Simulation summary

- aqueous half-reaction [RuF3(OH)(H2O)2] + e⁻ ⇌ [RuF3(OH)(H2O)2]⁻: PBE0-D3(BJ)/SMD//B3LYP-D4 with no outer waters and a literature proton hydration energy (remark: the same calculation in ωB97M-V/SMD missed its lab check; the method's mean absolute error on like measurements is 0.38 V) standard reduction potential vs SHE 0.16 V
- electrode reaction [SnF$_{2}$(OH)$_{3}$(H$_{2}$O)]⁻ + 2 H⁺ + 2 e⁻ = [SnF$_{2}$(OH)]⁻ + 3 H$_{2}$O in water: ωB97M-V/C-PCM//B3LYP-D4 with no outer waters (remark: the same calculation in ωB97M-V/SMD missed its lab check) standard reduction potential vs SHE 0.30 V